Calculated properties

Calculations on the reaction NiCp2 → C10H9Ni* + H* (by C-H scission, with the H going to the surface's N; NiCp2 = bis(cyclopentadienyl)nickel) on clean (100) surface of TiN (1.16 nm² supercell) with RPBE//r²SCAN+rVV10 (remark: not checked against measurements) yield a final-state energy with products adsorbed, relative to reactants at infinite separation of 0.99 eV.

With optB88-vdW//r²SCAN+rVV10, we obtain for the reaction [C4H9S]* + Hf(NO3)4 → NO3* + [C4H9S]Hf(NO3)3 at a full inhibitor layer of butanethiol (bound by BuSH + OH* → C4H9S* + H2O; 3.3 per nm²), less one molecule per cell, on amorphous HfO2 with 6.7 OH per nm² (1.19 nm² cell) (remark: not checked against measurements; one patch of a glass that a learned potential made) a ΔE_rxn (separated reactants → separated products) of 0.98 eV.